Ti2NbN3 [Immm], -1% biaxial strain in the (100) plane
functional: PBE
calculated band gap: 0.00 eV

cobalt(II) oxide (CoO) [I4̄m2, #119]
functional: PBE+U
calculated band gap: 0.90 eV

Ba3P4 [Fdd2]
functional: HSE06@PBE
calculated band gap: 1.07 eV

InGaP2 [Pmn21], -2.25% biaxial strain in the (001) plane
functional: HSE06@PBE
calculated band gap: 1.63 eV
expt.: unstrained InGaP2 (phase not stated): band gap 1.8 eV

CdZnSi₂O₆ [R3, #146], +3% uniaxial strain parallel to [11̄00]
functional: HSE06@PBE
calculated band gap: 4.71 eV

HfSnSi₂O₈ [I4̄m2, #119], at the lattice parameters of HfGeSi₂O₈
functional: PBE0@PBE
calculated band gap: 5.83 eV

InGaAlP3 [Imm2], +2% biaxial strain in the (001) plane
functional: PBEsol
calculated band gap: 1.18 eV

MnCo₃PtNi₃ [P4̄m2, #115]
functional: TPSS
calculated band gap: 0.00 eV